First-principles data

Calculations on a C atom (in C11H24N3Zr; bonded to H, 2 C and Zr; one of 5 alike) of reacted ZrCp(NMe2)3 (turned into C11H24N3Zr (with H from the slab, on O)) on OH/H-terminated Si(100)-(2×1) (one of each per dimer, all OH on the same side of the dimer row) (adsorbed at a surface density of 0.85 × 10¹⁴ per cm²) with PBEsol ΔSCF on r2SCAN+rVV10 geometries (remark: not checked against measurements; other products may be lower) yield a core-level C 1s binding-energy shift (relative to C bonded to H, 2 C and Zr in gaseous ZrCp(NMe2)3) of -0.39 eV. Calculations on a C atom (in C4F5; bonded to 2 F and C) of reacted hexafluorobutadiene (split into C4F5 (on Hf and O) and F (on Hf)) on bare monoclinic HfO2(-111) (coverage 0.76 per nm²) with r2SCAN ΔSCF on r2SCAN+rVV10 geometries (remark: not checked against measurements; other products may be lower; less sure, as electrons probably drifted into a level that the hole pulls down) yield a ΔEB(C 1s) relative to C coordinated by 2 F and one C in C4F6 gas of -0.45 eV and a C 1s final-state shift vs. C with 2 F and one C as nearest neighbors in C4F6 vapor of -0.95 eV.